Calculations on CsSr$_{4}$(BO$_{3}$)$_{3}$ (Ama2, #40) with r²SCAN yield a volume of 13.9 Å3/atom. Calculations on AgPS$_{2}$ (C2/c, #15) with r²SCAN yield an elastic constant C$_{44}$ of 9.4 GPa, an elastic constant C$_{55}$ of 19.4 GPa, an elastic constant C$_{66}$ of 21.8 GPa, an elastic constant C$_{15}$ of -14.2 GPa, an elastic constant C$_{25}$ of -6.5 GPa and an elastic constant C$_{35}$ of -5.0 GPa. With r²SCAN, we obtain for TiPdPtZn (I$\bar{4}$m2, #119) a σ$_{abs}$/V for a small spherical nanoparticle in water at λ = 400–700 nm of 11 μm²/μm³ and a σ$_{abs}$/V for a small spherical nanoparticle in water at λ = 700–1350 nm of 4.2 μm²/μm³. With r²SCAN, we obtain for fluoborite (Mg$_{3}$(BO$_{3}$)F$_{3}$) a number of electrons in occupied 2p states per B atom of 1.0, an occupied B 2p band center relative to the valence band maximum of -3.82 eV, a number of electrons in occupied 2p states per O atom of 5.2, an occupied O 2p band center relative to the valence band maximum of -2.14 eV, a number of electrons in occupied 2p states per F atom of 5.8 and an occupied F 2p band center relative to the valence band maximum of -3.26 eV. Calculations on Rb₂CeAg₂Se₄ (No. 12) with r2SCAN with spin–orbit coupling yield a valence-band spin-splitting energy of 0.00 meV, a linear-in-k valence-band spin-splitting parameter of 0.00 eV Å, a spin splitting of the conduction band of 0.00 meV and a spin-splitting parameter α of the conduction band of 0.00 eV Å. With r²SCAN, we obtain for Ta2AuAl (Pmmm) a hyperbolic bandwidth of 0.00 eV and an interband ε$_{2}$ averaged over 800–2500 nm of 40. Calculations on LaMgGe (Pnma, #62) with r²SCAN yield a volume of 24.9 Å3/atom. Calculations on Mn$_{2}$O(PO$_{4}$) (C2/c, #15) with r2SCAN+U yield an elastic constant C$_{46}$ of -7.7 GPa. Calculations on NiZnSi (P4/nmm) with r²SCAN yield a size of the Zn NMR quadrupolar coupling C$_{Q}$ of 13.6 MHz, a highest NQR transition frequency for Zn of 4.09 MHz, a zz component of the Si electric-field-gradient tensor in its principal axis system of -2.26 ×10²¹ V/m² and an EFG asymmetry parameter η at the Si site of 0.00. Calculations on Sr2ScAlS5 (Cmc21) with r2SCAN shifted to the HSE06 gap yield an absorption threshold for vertical transitions at α = 1 μm⁻¹ of 3.50 eV, a theoretical absorption onset energy minus bandgap of 0.53 eV, an absorption threshold for vertical transitions at α = 10 μm⁻¹ of 4.12 eV, a direct-transition absorption coefficient α(589 nm) of 0.00 per μm and a limiting efficiency of a 0.5-micrometre-thick solar cell based on the direct absorption spectrum of 1.4 %. Calculations on BaZn(SeO$_{3}$)$_{2}$ (P2$_{1}$/c, #14) with r²SCAN yield an effective electron mass at 10° to the a* axis of 5.5 m₀, an electron effective mass at 10° from the c axis of 8.2 m₀ and an electron effective mass along b of 8.5 m₀. With r2SCAN+U shifted to the HSE06 gap, we obtain for PbIn₂UBr₈ (No. 2) a theoretical absorption onset energy minus bandgap of 0.08 eV, an absorption threshold for vertical transitions at α = 10 μm⁻¹ of 4.27 eV, a direct-transition absorption coefficient α(589 nm) of 0.00 per μm and a limiting efficiency of a 0.5-micrometre-thick solar cell based on the direct absorption spectrum of 15.9 %. With r2SCAN+U, we obtain for SrLaNiRuO$_{6}$ (Pc, #7) a size of the La NMR quadrupolar coupling C$_{Q}$ of 49.6 MHz, a highest NQR transition frequency for La of 9.96 MHz, a zz component of the Ni electric-field-gradient tensor in its principal axis system of -0.24 ×10²¹ V/m², an EFG asymmetry parameter η at the Ni site of 0.58, a size of the Ni NMR quadrupolar coupling C$_{Q}$ of 0.933 MHz and a highest NQR transition frequency for Ni of 0.492 MHz. With r2SCAN shifted to the HSE06 gap, we obtain for Cs$_{2}$CaZn$_{2}$O$_{4}$ (C2/m, #12) a refractive index n (λ → ∞) of 1.87, an electronic dielectric constant of 3.49, a RI at 589 nm of 1.91, an optical birefringence (λ → ∞) of 0.038, an optical anisotropy Δn (589 nm) of 0.040 and an Abbe number of 29. Calculations on YRh$_{2}$Al$_{2}$ (P4/nmm, #129) with r²SCAN yield a N(E$_{F}$) of 0.49 per eV per atom. Calculations on C$_{6}$H$_{20}$CoN$_{2}$O$_{12}$ (P$\bar{1}$, #2) with HSE06 yield a theoretical direct band gap of 4.86 eV.